Calculated properties

α-aluminum(III) oxide, tantalum interstitial (Ta$_{i}$), charge 0, spin 1/2, about C1 symmetry, nucleus: Al with 5 O at 1.78 to 2.06 Å, 2.31 Å from the atom with the most spin by r²SCAN on HSE06 geometries => quadrupole coupling eQVzz/h of ²⁷Al -12.2 MHz, net spin on the atom (in its Voronoi cell) 0.013 electrons
wurtzite AlN (space group P63mc), vanadium (V, which isn't a vacancy) on Al's site, charge 0, spin 1, about C3v symmetry, nucleus: Al with 4 N at 1.88 to 1.90 Å, 3.13 Å from the atom with the most spin, mean of 6 alike by DD-PBE0 on HSE06 geometries => quadrupole coupling eQVzz/h of ²⁷Al 1.75 MHz, net spin on the atom (in its Voronoi cell) 0.005 electrons